With PBEsol, we obtain for a (100) slab of RhCo5Ni2 (Pmmn) (slab thickness = 8.1 Å) a surface energy γ of 2.5 J/m².

Calculations on a (11-20) slab of LaPdSi (P63/mmc) (slab thickness = 6.3 Å) with HSE12s (remark: doubtful: it includes the strain energy of another functional's geometry) yield a surface energy γ of 1.3 J/m².

With PET-OMat-S (machine-learned potential), we obtain for the (010) surface of SrNi5P2 (Immm) (12.9 Å film) a surface energy γ of 1.3 J/m².

With r²SCAN, we obtain for the (110) surface of LaO (I-43m) (10.5 Å film) a surface energy γ of 0.7 J/m².

Calculations on a (10-10) slab of Zr6CN2 (P-31m) (slab thickness = 4.9 Å) with MACE-MPA-0 (machine-learned potential) yield a surface energy γ of 1.9 J/m².

With PET-MAD-S 1.6 (machine-learned potential), we obtain for a (010) slab of TaAs2 (C2/m) (slab thickness = 8.4 Å) a surface energy γ of 1.8 J/m².

Calculations on the (100) surface of HfAu5 (C2/m) (13.2 Å film) with r²SCAN yield a surface energy γ of 1.1 J/m².

Calculations on the (010) surface of PbCdOCl2 (P21/c) (12.1 Å film) with HSEsol (remark: doubtful: it includes the strain energy of another functional's geometry) yield a surface energy γ of 0.2 J/m².

Calculations on a (001) slab of Co2Pd3Ni4 (C2/m) (slab thickness = 22.0 Å) with r²SCAN yield a surface energy γ of 2.0 J/m².

Calculations on a (001) slab of Sc3BiTe2 (Immm) (slab thickness = 6.2 Å) with r²SCAN yield a surface energy γ of 0.7 J/m².

With SevenNet-l3i5 (machine-learned potential), we obtain for a (100) slab of Ti2C (Pnma) (slab thickness = 9.9 Å) a surface energy γ of 2.0 J/m².

Calculations on the (001) surface of Ti2Au (I4/mmm) (11.1 Å film) with r²SCAN yield a surface energy γ of 3.0 J/m².

Calculations on a (110) slab of Sr2Au2Bi (Cmmm) (slab thickness = 4.5 Å) with HSE06 (remark: doubtful: it includes the strain energy of another functional's geometry) yield a surface energy γ of 0.7 J/m².

With r²SCAN, we obtain for the (100) surface of Au2Zn3 (Fdd2) (9.2 Å film) a surface energy γ of 0.8 J/m².

Calculations on the (001) surface of rock-salt InSe (Fm-3m) (17.4 Å film) with PBEsol yield a surface energy γ of 0.3 J/m².

With r²SCAN, we obtain for a (010) slab of BaIrO5 (P-1) (slab thickness = 11.6 Å) a surface energy γ of 0.4 J/m².

Calculations on a (100) slab of Ag2CuInS4 (I-4) (slab thickness = 11.2 Å) with HSE06 (remark: doubtful: it includes the strain energy of another functional's geometry) yield a surface energy γ of 0.1 J/m².

Calculations on a (100) slab of orthorhombic YbCoO3 (slab thickness = 10.8 Å) with HSE06 (remark: doubtful: it includes the strain energy of another functional's geometry) yield a surface energy γ of 1.8 J/m².

With HSE06, we obtain for a (110) slab of Fe4Rh5Zn (P4/mmm) (slab thickness = 8.4 Å) (remark: doubtful: it includes the strain energy of another functional's geometry) a surface energy γ of 2.1 J/m².

Calculations on a (110) slab of Nb4N5 (I4/m) (slab thickness = 4.8 Å) with PBEsol yield a surface energy γ of 2.4 J/m².

Calculations on the (100) surface of Ti2W2CN (I-4m2) (8.4 Å film) with r²SCAN yield a surface energy γ of 2.2 J/m².

With r²SCAN+SOC, we obtain for a (100) slab of LaZn4 (Cmcm) (slab thickness = 12.5 Å) (remark: doubtful: it includes the strain energy of another functional's geometry) a surface energy γ of 1.1 J/m².

Calculations on a (010) slab of FeBi2HfO6 (P21/c) (slab thickness = 6.0 Å) with PET-OMat-S (machine-learned potential) yield a surface energy γ of 0.6 J/m².

With LDA, we obtain for a (10-11) slab of Pt3Te2 (R32) (slab thickness = 14.1 Å) (remark: doubtful: it includes the strain energy of another functional's geometry) a surface energy γ of 0.8 J/m².